Calculated properties

1. monoclinic GeO₄Si (#4): GGA-PBE (remark: doubtful) hole effective mass mh* harmonically averaged over directions 2.801 mₑ
2. monoclinic AsNbPTa (#8), (1+1) SL: WC (remark: doubtful: it includes the strain energy of another functional's geometry) formation energy from the elements -0.8 eV atom⁻¹